{"compound": "C6 Nb1 Ta5", "space_group": "Pmmm", "system": "+3% biaxial strain in the (001) plane", "method": "DFT-PBE", "calculated bandgap [eV]": 0.00}
{"compound": "H2PbFe2As2O10", "space_group": "C2/m", "system": "no spin", "method": "DFT-r2SCAN", "calculated bandgap [eV]": 0.00}
{"compound": "Al1 Ga1 In2 O6", "space_group": "R3", "method": "DFT (LDA)", "calculated bandgap [eV]": 2.26}
{"compound": "GeCrTe3", "system": "sheet", "method": "DFT-HSE06", "remark": "doubtful: the step to a band edge, which was taken from another method's bands, may not hold here", "calculated bandgap [eV]": 0.84}
{"compound": "Ga5 N1 Sb4", "space_group": "P4/mmm", "method": "DFT-r2SCAN", "calculated bandgap [eV]": 0.00}
{"compound": "Ge1 Ti1", "space_group": "P6_3/mmc", "system": "on the lattice of SnGe", "method": "DFT-PBEsol", "calculated bandgap [eV]": 0.00}
{"compound": "cadmium germanium arsenide (CdGeAs2)", "space_group": "Amm2", "expt.": "CdGeAs2 (phase not stated): band gap = 0.53 eV (crystalline state, from electrical measurements)", "method": "DFT-PBE", "calculated bandgap [eV]": 0.00}
{"compound": "Al1 As3 In2", "space_group": "P3m1", "method": "DFT-PBE", "calculated bandgap [eV]": 0.25}
{"compound": "ordered Hg0.5Cd0.5S", "space_group": "P3m1", "method": "DFT-r2SCAN", "calculated bandgap [eV]": 0.36}
{"compound": "N5 Sb3", "space_group": "Cmcm", "method": "DFT-PBEsol", "calculated bandgap [eV]": 0.31}
{"compound": "Ge1 S3 Se3 Sn2", "system": "2D sheet", "method": "HSEsol", "calculated bandgap [eV]": 1.44}
{"compound": "siderite (ferrous carbonate)", "method": "DFT-r2SCAN", "remark": "not the ground state", "calculated bandgap [eV]": 0.00}